formula	case	theory	remark	defect level (+6/+5) above EV of a-In₂O₃ [eV]	defect level (+5/+4) above EV of a-In₂O₃ [eV]
vacant O site with 2 N occupying 2 adjacent O sites, near the amorphous HfO₂/amorphous In₂O₃ interface	5.4 Å into the amorphous HfO2 from interface 1	HISS	one site in one model; a metastable level in HSE06; involves a charge at which two N have bonded as N2 or its anion; the defect moves or rebonds away from this site; includes a wider rearrangement of the stack; an unsure charge correction; the same calculation in HSE06 missed its lab check	2.85	2.44